Computed values

[rev-vdW-DF2 on r2SCAN+rVV10 geometries] isolated Se atom on suspended pristine monolayer h-BN (remark: barely checked against measurements): E_bind at the global-minimum site (free-atom reference, bound states positive) = 0.67 eV